monovacancy on the (321) surface of bcc molybdenum, ideal bulk termination by r2SCAN (remark: not checked against measurements; a lower path may exist) → hTST prefactor for jumps across [-111] 150 THz, absolute value of the imaginary vibrational frequency at the transition state, across [-111] 1.3 THz
Ga-Zn-O in the amorphous phase (Ga:Zn at. ratio 5:1), O atom (bonded to 4 Ga; to 3 Ga without the defect; 3.70 Å from the defect) at an O vacancy holding one H (charge +1; as H on metal; the missing O was bonded to 3 Ga; nearest metals Ga at 1.7 Å, Ga at 1.8 Å, Ga at 2.2 Å, Ga at 3.5 Å and Ga at 3.5 Å) by HSE06 on r2SCAN geometries (remark: such values missed their lab check; a learned potential made the glass) → NQCC C_Q for ¹⁷O 3.42 MHz